formula; symmetry; system; functional; remark; result
orthorhombic SnGe3O8; Cmmm; +2.4% [010] uniaxial strain; rigid-ion Morse (force field); -; "E_strained − E_unstrained 7.399 meV atom⁻¹; uniaxial stress (tension positive) 9.614 GPa"
monoclinic SnSi3O8; P2/m; applied [010]–[100] shear of +5.4%; DFT (PBEsol); -; "E_strained − E_unstrained 13.44 meV atom⁻¹; tangential stress 8.928 GPa"
MgCdZnO3; P21; +3% biaxial strain in the (001) plane; MACE-MPA-0+D3(BJ) (machine-learned potential); -; "E_strained − E_unstrained 7.720 meV atom⁻¹; half-trace of the in-plane stress tensor (compression negative) 2.687 GPa"
monoclinic Si2GeO6; C2; +0.75% (001) biaxial strain; SevenNet-0 (machine-learned potential); -; "E_strained − E_unstrained 0.315 meV atom⁻¹; half-trace of the in-plane stress tensor (compression negative) 0.509 GPa"
tetragonal TiNbSr2O6; P4/mmm; +0.5% (001) biaxial strain; PET-OMat-S (machine-learned potential); -; "E_strained − E_unstrained 0.678 meV atom⁻¹; half-trace of the in-plane stress tensor (compression negative) 1.653 GPa"
Fe2CoCu; P2/m; +3.6% biaxial strain in the (001) plane; EAM (force field); -; "E_strained − E_unstrained 22.17 meV atom⁻¹; half-trace of the in-plane stress tensor (compression negative) 7.588 GPa"
Ba2SrTi3O9; Amm2; -1.5% biaxial strain in the (001) plane; DFT (PBEsol); -; "E_strained − E_unstrained 6.906 meV atom⁻¹; half-trace of the in-plane stress tensor (compression negative) -5.816 GPa"
Ni8GeSi7; Cm; +1.6% biaxial strain in the (001) plane, other dimensions held; DFT (PBEsol); doubtful; E_strained − E_unstrained 7.277 meV atom⁻¹
tetragonal lead titanate; P4mm; +1.2% [001] uniaxial strain; DFT (PBEsol); doubtful: it relaxed to a cell whose proportions differ from the given one's by over 8%; "E_strained − E_unstrained 0.053 meV atom⁻¹; uniaxial stress (tension positive) 0.147 GPa"
FeSi-type cobalt monosilicide; -; +0.8% (111) biaxial strain; GFN1-xTB (tight binding); -; "E_strained − E_unstrained 1.256 meV atom⁻¹; half-trace of the in-plane stress tensor (compression negative) 2.123 GPa"
Ta3NbO10; Pm; -1% biaxial strain in the (001) plane; DFT (PBEsol); -; "E_strained − E_unstrained 3.812 meV atom⁻¹; half-trace of the in-plane stress tensor (compression negative) -4.292 GPa"
tetragonal Pb2SeTe; P4mm; -0.5% [001] uniaxial strain; DFT (PBEsol); -; "E_strained − E_unstrained 0.210 meV atom⁻¹; uniaxial stress (tension positive) -0.417 GPa"
In2Ga2Se3Te; P3m1; -2.4% biaxial strain in the (0001) plane; PET-MAD-S 1.6+D3(BJ) (machine-learned potential); -; "E_strained − E_unstrained 9.943 meV atom⁻¹; half-trace of the in-plane stress tensor (compression negative) -2.439 GPa"
Hg6Si2O7; C2/m; -2% biaxial strain in the (010) plane; MACE-MPA-0 (machine-learned potential); -; "E_strained − E_unstrained 7.111 meV atom⁻¹; half-trace of the in-plane stress tensor (compression negative) -3.108 GPa"
LaAu; Cmcm; +1% biaxial strain in the (001) plane, other dimensions held; PET-OMat-S (machine-learned potential); -; "E_strained − E_unstrained 2.260 meV atom⁻¹; half-trace of the in-plane stress tensor (compression negative) 1.270 GPa"
WMoO6; P21; -2% biaxial strain in the (001) plane; PET-MAD-S 1.6 (machine-learned potential); -; "E_strained − E_unstrained 3.256 meV atom⁻¹; half-trace of the in-plane stress tensor (compression negative) -0.013 GPa"